DFT (PBE) gives the (010) orthorhombic ordered W0.5Mo0.5GeSi surface (Cmmm) (film thickness 8.1 Å) an average DOS within approximately ±0.2 eV of the Fermi level of 0.446 states/eV per atom.
RPBE predicts that a sheet of MnPSe3 (R-3) (2 layers) (remark: not the ground state) has an average DOS within approximately ±0.2 eV of the Fermi level of 0.378 states/eV per atom, a spin polarization near EF of 43.67 % and a largest on-site spin moment of 4.026 μB.
PBE+rVV10L predicts that a two-dimensional crystal of tetragonal AsFe2I (P4mm) (1L) has an average DOS within approximately ±0.2 eV of the Fermi level of 0.626 states/eV per atom, a spin polarization near EF of 7.36 % and a largest on-site spin moment of 2.446 μB.
r2SCAN+rVV10 predicts that the (100) tetragonal mercuric telluride surface (I-4m2) (film thickness 5.9 Å) has an average DOS within approximately ±0.2 eV of the Fermi level of 0.359 states/eV per atom.
r2SCAN meta-GGA gives the (110) surface of TaVC2 (P4/mmm) (8.7 Å film) an average DOS within approximately ±0.2 eV of the Fermi level of 0.513 states/eV per atom.
DFT-LDA predicts that the (001) β-manganese monoboride surface (film thickness 8.1 Å) has an average DOS within approximately ±0.2 eV of the Fermi level of 0.784 states/eV per atom, a spin polarization near EF of 33.07 % and a largest on-site spin moment of 1.966 μB.
r2SCAN meta-GGA predicts that the (010) surface of TiNiS2 (Imm2) (5.6 Å film) has an average DOS within approximately ±0.2 eV of the Fermi level of 1.081 states/eV per atom.
vdW-DF-cx predicts that the (11-20) hexagonal AlCu surface (P-6m2) (film thickness 12.4 Å) has an average DOS within approximately ±0.2 eV of the Fermi level of 0.293 states/eV per atom.
DFT (PBE) predicts that the (100) monoclinic PtSnTe4 surface (C2/m) (film thickness 10.9 Å) has an average DOS within approximately ±0.2 eV of the Fermi level of 0.322 states/eV per atom.
revPBE predicts that C40 tantalum disilicide (P6_422) has an average DOS within approximately ±0.2 eV of the Fermi level of 0.366 states/eV per atom.
DFT (PBEsol) gives the (010) surface of BaN2 (C2/c) (8.7 Å film) an average DOS within approximately ±0.2 eV of the Fermi level of 0.534 states/eV per atom.
DFT (PBEsol) predicts that a thin (001)-oriented layer of cobalt metal (with a thickness of about 10 Å) has an average DOS within approximately ±0.2 eV of the Fermi level of 1.131 states/eV per atom, a spin polarization near EF of -74.42 % and a largest on-site spin moment of 1.879 μB.